DFT-HSE06 run on C (space group Fd-3m), Re on C's site finished: distance from the Re atom to its nearest neighbour, C (charge +1) = 1.83 Å, displacement of the Re atom from the lattice site (charge +1) = 0.04 Å, distance from the Re atom to its nearest neighbour, C (charge 0) = 1.83 Å, displacement of the Re atom from the lattice site (charge 0) = 0.02 Å, distance from the Re atom to its nearest neighbour, C (charge -1) = 1.83 Å, displacement of the Re atom from the lattice site (charge -1) = 0.01 Å
HSE06-D3//r²SCAN+rVV10 run on iPrOH adsorbed on amorphous SiO2 with 4.1 OH per nm², coverage 0.69 per nm², intact (remark: the same calculation in r2SCAN+rVV10 missed its lab check; one small patch, and a learned potential made the glass; the surface is metastable, as it has a lower form) finished: adsorption energy (negative if bound) = -1.11 eV